Task: estimate the r²SCAN+rVV10 result for TaOI<sub>2</sub> [Pmma] (temperature: 300).
Answer: vdW-corrected r2SCAN phonon thermal conductivity κ<sub>ph</sub> in the direction of best heat conduction at room temperature 21.9 W/mK, r2SCAN-BTE orientationally averaged lattice thermal conductivity at room temperature in the isotopically pure limit 11.49 W/mK, r2SCAN BTE 4ph share of heat-carrying phonon scattering at room temperature 9 %, phonon MFP at 50% of cumulative κ<sub>L</sub> at room temperature from the Boltzmann transport equation with r2SCAN 27.3 nm, lattice thermal conductivity along the a axis at room temperature from the Boltzmann transport equation with r2SCAN 0.86 W/mK and BTE-calculated b-direction phonon thermal conductivity κ<sub>ph</sub> at room temperature in r2SCAN 21.87 W/mK